Calculated properties

Task: estimate the r2SCAN-D4//ωB97X-D3(BJ) result for the gas-phase reaction CoCp2 + SiCl(OSiH3)3 → CoCpCl + Si(OSiH3)3(cyclo[CHCHCHCHCH]) (second reactant: a molecular model of a chloride; surface modeled: silica) (remark: not checked against measurements).
Answer: ΔH_rxn at 298 K 110.9 kJ/mol

Task: estimate the PBE0-D3(BJ)//ωB97X-D3(BJ) result for the oxidative addition reaction Mo(C₆H₆)(CO)₂ + SiH₂Cl₂ → Mo(SiH₂Cl)(C₆H₆)Cl(CO)₂ in the gas phase (remark: the same calculation in ωB97M-V missed its lab check on transition metals' reaction enthalpies; the path may end in a higher isomer of the product).
Answer: ΔH_rxn at 298 K -107.4 kJ/mol

Task: estimate the ωB97M-V//ωB97X-D3(BJ) result for the oxidative addition reaction Ru(CO)₄ + GeH₄ → RuH(GeH₃)(CO)₄ in the gas phase (remark: this method missed its lab check on transition metals' reaction enthalpies).
Answer: ΔH_rxn at 298 K -162.3 kJ/mol, free enthalpy of reaction Δ_rG at 100 °C and 1 bar -106.2 kJ/mol, free enthalpy of reaction Δ_rG at 200 °C and 1 bar -90.8 kJ/mol, free enthalpy of reaction Δ_rG at 300 °C and 1 bar -75.5 kJ/mol and free enthalpy of reaction Δ_rG at 400 °C and 1 bar -60.4 kJ/mol

Task: estimate the ωB97M-V//ωB97X-D3(BJ) result for the metathesis reaction MoO₂Cl₂ + In(CH₃)₃ → MoO₂(CH₃)Cl + In(CH₃)₂Cl in the gas phase (remark: not checked against measurements).
Answer: ΔH_rxn at 298 K -45.8 kJ/mol, free enthalpy of reaction Δ_rG at 100 °C and 1 bar -45.5 kJ/mol, free enthalpy of reaction Δ_rG at 200 °C and 1 bar -45.8 kJ/mol, free enthalpy of reaction Δ_rG at 300 °C and 1 bar -46.2 kJ/mol and free enthalpy of reaction Δ_rG at 400 °C and 1 bar -46.6 kJ/mol

Q: What does PBE0-D3(BJ)//ωB97X-D3(BJ) give for W(OH)₃F₃ + H₂O → W(OH)₄F₂ + HF (gas-phase protonolysis) (remark: the same calculation in ωB97M-V missed its lab check on transition metals' reaction enthalpies)?
A: The ΔH_rxn at 298 K is 30.6 kJ/mol.

Task: estimate the PBE0-D3(BJ)//ωB97X-D3(BJ) result for the gas-phase ligand exchange MoHCp(CO)3 + SiH2Cl2 → MoCpCl(CO)3 + SiH3Cl (remark: not checked against measurements).
Answer: ΔH_rxn at 298 K 64.1 kJ/mol

Q: What does PBE0-D3(BJ)//ωB97X-D3(BJ) give for the gas-phase abstraction Pt(CH3)2(cod) + F → Pt(cyclo[CH2CH2CHCHCH2CHCHCH])(CH3)2 + HF (cod: 1,5-cyclooctadiene) (remark: the same calculation in ωB97M-V missed its lab check on transition metals' reaction enthalpies)?
A: The ΔH_rxn at 298 K is -190.5 kJ/mol.

Q: What does ωB97M-V//ωB97X-D3(BJ) give for the gas-phase ligand exchange TiH3Br + SiH4 → TiH4 + SiH3Br (remark: not checked against measurements)?
A: The ΔH_rxn at 298 K is 122.0 kJ/mol, the free enthalpy of reaction Δ_rG at 100 °C and 1 bar is 122.6 kJ/mol, the free enthalpy of reaction Δ_rG at 200 °C and 1 bar is 122.7 kJ/mol, the free enthalpy of reaction Δ_rG at 300 °C and 1 bar is 122.8 kJ/mol and the free enthalpy of reaction Δ_rG at 400 °C and 1 bar is 122.8 kJ/mol.

Q: What does rev-vdW-DF2//PBE0-D3(BJ) give for the gas-phase reaction CH2CNCCH → CHCNC + CH2 (remark: not checked against measurements)?
A: The enthalpy of reaction at 298 K is 424.6 kJ/mol.

Q: What does PW6B95-D3(BJ)//ωB97X-D3(BJ) give for the gas-phase reaction between AlH(CH₃)₂ and atomic O yielding AlH(CH₂)(CH₃) and OH by abstraction?
A: The ΔH_rxn at 298 K is -17.2 kJ/mol.

Task: estimate the ωB97M-V//ωB97X-D3(BJ) result for the gas-phase protolysis Ga(CH3)2(OH) + H2O → Ga(CH3)(OH)2 + CH4.
Answer: ΔH_rxn at 298 K -74.9 kJ/mol, free enthalpy of reaction Δ_rG at 100 °C and 1 bar -68.7 kJ/mol, free enthalpy of reaction Δ_rG at 200 °C and 1 bar -67.3 kJ/mol, free enthalpy of reaction Δ_rG at 300 °C and 1 bar -65.8 kJ/mol and free enthalpy of reaction Δ_rG at 400 °C and 1 bar -64.4 kJ/mol

Q: What does r2SCAN-D4//ωB97X-D3(BJ) give for GaClF₂ + HCl → GaCl₂F + HF (gas-phase protonolysis)?
A: The ΔH_rxn at 298 K is -28.3 kJ/mol.

Q: What does r2SCAN-D4//ωB97X-D3(BJ) give for the metathesis reaction SiBr₄ + SiH₂I₂ → SiBr₃I + SiH₂BrI in the gas phase (remark: not checked against measurements)?
A: The ΔH_rxn at 298 K is 2.0 kJ/mol.

Task: estimate the ωB97M-V//ωB97X-D3(BJ) result for the gas-phase ligand exchange WOF4 + Al(N(CH3)2)3 → WO(N(CH3)2)F3 + Al(N(CH3)2)2F (remark: not checked against measurements).
Answer: ΔH_rxn at 298 K -74.4 kJ/mol, free enthalpy of reaction Δ_rG at 100 °C and 1 bar -86.5 kJ/mol, free enthalpy of reaction Δ_rG at 200 °C and 1 bar -89.2 kJ/mol, free enthalpy of reaction Δ_rG at 300 °C and 1 bar -91.8 kJ/mol and free enthalpy of reaction Δ_rG at 400 °C and 1 bar -94.4 kJ/mol

Task: estimate the r2SCAN-D4//ωB97X-D3(BJ) result for the gas-phase reaction MoO2(acac)2 + SiH3NHSiH3 → MoO2(N(SiH3)2)(acac) + Hacac (second reactant: a molecular model of an imide bridge; surface modeled: silicon nitride; Hacac: acetylacetone (enol), acac: acetylacetonate) (remark: not checked against measurements).
Answer: ΔH_rxn at 298 K 49.5 kJ/mol

Task: estimate the r2SCAN-D4//ωB97X-D3(BJ) result for the gas-phase reaction MoH2Cp2 + Si(NH2)(OSiH3)3 → MoH(NH2)Cp2 + SiH(OSiH3)3 (second reactant: a molecular model of an amino group on oxide; surface modeled: silicon oxynitride) (remark: not checked against measurements).
Answer: ΔH_rxn at 298 K 135.3 kJ/mol

Q: What does PBE0-D3(BJ)//ωB97X-D3(BJ) give for gas-phase Ir(acac)(CO)₂ + CH₃SH → Ir(CH₃S)(CO)₂ + Hacac (Hacac: acetylacetone (enol), acac: acetylacetonate) (remark: the same calculation in ωB97M-V missed its lab check on transition metals' reaction enthalpies)?
A: The ΔH_rxn at 298 K is 88.9 kJ/mol.

Task: estimate the PBE0-D3(BJ)//ωB97X-D3(BJ) result for CoCl₂ + H₂O₂ → Co(OOH)Cl + HCl (gas-phase protonolysis) (remark: the same calculation in ωB97M-V missed its lab check on transition metals' reaction enthalpies).
Answer: ΔH_rxn at 298 K 52.0 kJ/mol

Q: What does ωB97M-V//ωB97X-D3(BJ) give for the vapour-phase ligand metathesis SiH(N(CH₃)₂)3 + BH₃ → SiH₂(N(CH₃)₂)2 + BH₂N(CH₃)₂ (remark: not checked against measurements)?
A: The ΔH_rxn at 298 K is -93.5 kJ/mol, the free enthalpy of reaction Δ_rG at 100 °C and 1 bar is -102.5 kJ/mol, the free enthalpy of reaction Δ_rG at 200 °C and 1 bar is -105.2 kJ/mol, the free enthalpy of reaction Δ_rG at 300 °C and 1 bar is -107.8 kJ/mol and the free enthalpy of reaction Δ_rG at 400 °C and 1 bar is -110.4 kJ/mol.

Q: What does r2SCAN-D4//ωB97X-D3(BJ) give for the gas-phase abstraction Mo(PhEt)2 + CH3 → Mo(cyclo[C(CH2CH2)CHCHCHCHCH])(PhEt) + CH4 (PhEt: ethylbenzene) (remark: the same calculation in ωB97M-V missed its lab check on transition metals' reaction enthalpies)?
A: The ΔH_rxn at 298 K is -16.9 kJ/mol.

Q: What does ωB97M-V//ωB97X-D3(BJ) give for the gas-phase abstraction reaction of IrCl(CO)₃ with CH₃ to give Ir(CO)₃ and CH₃Cl (remark: this method missed its lab check on transition metals' reaction enthalpies; strong spin-orbit coupling is left out)?
A: The ΔH_rxn at 298 K is 36.2 kJ/mol, the free enthalpy of reaction Δ_rG at 100 °C and 1 bar is 31.0 kJ/mol, the free enthalpy of reaction Δ_rG at 200 °C and 1 bar is 29.8 kJ/mol, the free enthalpy of reaction Δ_rG at 300 °C and 1 bar is 28.8 kJ/mol and the free enthalpy of reaction Δ_rG at 400 °C and 1 bar is 27.9 kJ/mol.

Task: estimate the r2SCAN-D4//ωB97X-D3(BJ) result for the gas-phase protolysis Hf(N(CH3)2)3Cp + HI → Hf(N(CH3)2)2CpI + HN(CH3)2 (remark: the same calculation in ωB97M-V missed its lab check on transition metals' reaction enthalpies).
Answer: ΔH_rxn at 298 K -107.3 kJ/mol

Task: estimate the r2SCAN-D4//ωB97X-D3(BJ) result for the gas-phase ligand exchange Al(CH3)2Cl + Al(N(CH3)2)3 → Al(N(CH3)2)(CH3)Cl + Al(N(CH3)2)2(CH3) (remark: not checked against measurements).
Answer: ΔH_rxn at 298 K -12.8 kJ/mol

Task: estimate the PW6B95-D3(BJ)//ωB97X-D3(BJ) result for the gas-phase protolysis of Ir(hfac)(CO)₂ by HI to IrI(CO)₂ + H(hfac) (Hhfac: hexafluoroacetylacetone (enol), hfac: hexafluoroacetylacetonate) (remark: the same calculation in ωB97M-V missed its lab check on transition metals' reaction enthalpies).
Answer: ΔH_rxn at 298 K 62.3 kJ/mol

Q: What does CCSD(T)//ωB97X-D3(BJ) give for the gas-phase oxidative addition Pt(CH3)2 + PH3 → PtH(CH3)2(PH2) (remark: the same calculation in ωB97M-V missed its lab check on transition metals' reaction enthalpies; a species has a lower, rearranged form; strong spin-orbit coupling is left out; a species is a high-lying triplet, not what would really form)?
A: The ΔH_rxn at 298 K is 71.2 kJ/mol.

Task: estimate the r2SCAN-D4//ωB97X-D3(BJ) result for the gas-phase ligand exchange Nb((CH3)3CN)(N(CH3)2)3 + AlH(CH3)2 → NbH((CH3)3CN)(N(CH3)2)2 + Al(N(CH3)2)(CH3)2 (remark: not checked against measurements).
Answer: ΔH_rxn at 298 K -7.3 kJ/mol

Q: What does ωB97M-V//ωB97X-D3(BJ) give for the gas-phase protolytic release of EtCpH from (EtCp)Rh(CO)2 by CH₃SH, leaving Rh(CH₃S)(CO)₂ (EtCpH: 1-ethylcyclopentadiene) (remark: this method missed its lab check on transition metals' reaction enthalpies)?
A: The ΔH_rxn at 298 K is 104.9 kJ/mol, the free enthalpy of reaction Δ_rG at 100 °C and 1 bar is 101.1 kJ/mol, the free enthalpy of reaction Δ_rG at 200 °C and 1 bar is 99.9 kJ/mol, the free enthalpy of reaction Δ_rG at 300 °C and 1 bar is 98.7 kJ/mol and the free enthalpy of reaction Δ_rG at 400 °C and 1 bar is 97.6 kJ/mol.

Task: estimate the r2SCAN-D4//ωB97X-D3(BJ) result for the gas-phase reaction HfI4 + cyclo[OSiH2OSiH2OSiH2OSiH2] → Hf(OSiH2OSiH2OSiH2OSiH2I)I3 (second reactant: a molecular model of a siloxane ring of four Si; surface modeled: silica) (remark: not checked against measurements; the new group bends back onto the metal, which a surface may not allow).
Answer: ΔH_rxn at 298 K -8.1 kJ/mol

Task: estimate the PW6B95-D3(BJ)//ωB97X-D3(BJ) result for the gas-phase ligand exchange WH2Cp2 + Al(N(CH3)2)3 → WH(N(CH3)2)Cp2 + AlH(N(CH3)2)2 (remark: not checked against measurements).
Answer: ΔH_rxn at 298 K 103.2 kJ/mol

Q: What does PBE0-D3(BJ)//ωB97X-D3(BJ) give for the ligand-exchange channel of the gas-phase MoF₅ + SiH₃N(CH₃)₂ reaction leading to Mo(N(CH₃)₂)F₄ + SiH₃F (remark: not checked against measurements)?
A: The ΔH_rxn at 298 K is -129.5 kJ/mol.

Q: What does PBE0-D3(BJ)//ωB97X-D3(BJ) give for WOClI₃ + HI → WOI₄ + HCl (gas-phase protonolysis) (remark: the same calculation in ωB97M-V missed its lab check on transition metals' reaction enthalpies)?
A: The ΔH_rxn at 298 K is 2.9 kJ/mol.

Q: What does CCSD(T)//ωB97X-D3(BJ) give for the gas-phase protolysis TiH3Br + H2 → TiH4 + HBr (remark: the same calculation in ωB97M-V missed its lab check on transition metals' reaction enthalpies)?
A: The ΔH_rxn at 298 K is 209.9 kJ/mol.